Calculated properties

MgFe₂O₄ [P2/c] was studied in r2SCAN, where its energy of formation equals -2.08 eV per atom. In the lab, MgFe2O4 (Fd-3m) shows a formation enthalpy of -1438 kJ/mol, or -2.1292 eV/atom (298 K).
Li₆UHf₂N₆ [P3̄1m] was studied in r2SCAN, where its energy of formation equals -1.25 eV per atom.
Within HSE06, NiGeO₃ [R3̄] is found to have an energy of formation of -1.63 eV per atom.
ScW₂Mo [P3m1] was studied in r2SCAN, where its energy of formation equals 0.14 eV per atom.
Within r2SCAN, KCu4TeS2 [P4/mmm] is found to have an energy of formation of -0.48 eV per atom.
RaB6 [Pm-3m] was studied in r2SCAN+rVV10, where its energy of formation equals -0.42 eV per atom.
2H-VSe₂ [P6₃/mmc] was studied in r2SCAN+rVV10, where its energy of formation equals -0.85 eV per atom.
Within r2SCAN, BiAsO4 [C2/c] is found to have an energy of formation of -1.29 eV per atom. Measurements on BiAsO4 (phase not stated) find a formation enthalpy of -795.21 kJ/mol, or -1.3736 eV/atom (298.15 K).
GeW₂O₈ [P2₁2₁2₁] was studied in HSE06, where its energy of formation equals -1.96 eV per atom.
Mg₃HgSn₂Se₈ [C2/m] was studied in r2SCAN+rVV10, where its energy of formation equals -0.81 eV per atom.
Within r2SCAN, KNdTe₂ [R3̄m] is found to have an energy of formation of -1.69 eV per atom.
Within r2SCAN+rVV10, In₄TeSe₅ [P2] is found to have an energy of formation of -0.60 eV per atom.
Within r2SCAN, Sr₂Pt₆Si [R3̄m] is found to have an energy of formation of -0.83 eV per atom.
Within r2SCAN, Na₃Lu₅Ag₂O₁₀ [R3̄m] is found to have an energy of formation of -2.81 eV per atom.
La2Ti3O7Se2 [Cmc21] was studied in HSE06, where its energy of formation equals -3.00 eV per atom.
CsTiV₂W₈Si₂₂N₄₄ [Pm] was studied in r2SCAN, where its energy of formation equals -1.13 eV per atom.
Ta₂FeOsAl₂ [Cmcm] was studied in r2SCAN, where its energy of formation equals -0.41 eV per atom.
Within HSE06, Zn₃O₂F₂ [I4₁md] (no spin) is found to have an energy of formation of -1.89 eV per atom.
Within r2SCAN, W2MoAu2Si5 [P4/nmm] is found to have an energy of formation of -0.23 eV per atom.
W2Sb [P4/nmm] was studied in r2SCAN, where its energy of formation equals 0.20 eV per atom.
Mg2ThS4 [Pnma] was studied in r2SCAN, where its energy of formation equals -1.88 eV per atom.
AlTcSi₂₃O₄₇ [P1] was studied in r2SCAN, where its energy of formation equals -2.90 eV per atom.
Within r2SCAN, Pt₅Cd₂AlSi₇ [Cmm2] is found to have an energy of formation of -0.50 eV per atom.
Within r2SCAN+rVV10, Cs5Ba4Ta4O16 [Cmmm] is found to have an energy of formation of -2.87 eV per atom.